Calculated properties

| Formula | Space group | System | Functional | Remark | Result |
|---|---|---|---|---|---|
| NbPd3Ge2 | P63/mmc | - | MACE-MPA-0 (machine-learned potential) | - | average volume per atom 15.3 Å3/atom |
| Fe4RuTi5 | P4/mmm | +0.8% [110] uniaxial strain | LDA | - | electronic DOS in a window of about ±0.2 eV centered on the Fermi energy 0.370 states/eV per atom |
| scheelite-type AsO4Sm | - | - | PBEsol | - | lattice parameter a 5.081 angstrom; c-axis length 11.30 angstrom; density 6.586 g/cm³; mean nearest-neighbour distance 1.825 angstrom |
| FeMnNi3 | Cmcm | at p = 5 GPa | PBEsol | doubtful: it relaxed to a cell whose proportions differ from the given one's by over 8% | net magnetization 1.04 Bohr magnetons per atom |